Computed values

* amorphous InGaZnO₄ cooled from the melt at 3 K/ps, Ga atom (bonded to 4 O at 1.80 to 1.88 Å), no defects, quench #2: LAK on r²SCAN geometries (remark: such values missed their lab check; a learned potential made the glass) ⁷¹Ga quadrupolar coupling constant C_Q -14.4 MHz